1. amorphous In₂O₃ (a-In₂O₃), In atom (neighbours O at 2.04, 2.14 and 2.17 Å; nearest metal In at 3.27 Å; 1.9 Å from the defect) with the most spin in its sphere at an O vacancy (charge +1; the missing O was bonded to 4 In; nearest metals In at 1.9 Å, In at 2.2 Å, In at 2.2 Å, In at 2.7 Å and In at 4.0 Å): LAK on r2SCAN geometries (remark: not checked against measurements; a learned potential made the glass; it may ionize in a larger cell; the isotropic part lacks core polarization; this form is never the stable one in HSE06) ¹¹⁵In hyperfine tensor average (A_xx + A_yy + A_zz)/3 3626 MHz, ¹¹⁵In hyperfine coupling tensor principal component (smallest in magnitude) 3534 MHz, principal value of A(¹¹⁵In) with the second-largest magnitude 3539 MHz, principal hyperfine parameter A_ii of ¹¹⁵In (largest in magnitude) 3806 MHz
2. a-InGaZnO₄ model prepared by cooling at 3 K/ps, Ga atom (bonded to 5 O; 3.64 Å from the defect) at an O vacancy (charge 0; the missing O was bonded to 2 In, 1 Ga and 1 Zn; nearest metals Ga at 1.5 Å, Zn at 1.8 Å, In at 2.0 Å, In at 2.5 Å and Zn at 3.3 Å): HSE06 on r2SCAN geometries (remark: such values missed their lab check; a learned potential made the glass) C_Q (e²qQ/h) of ⁷¹Ga 13.7 MHz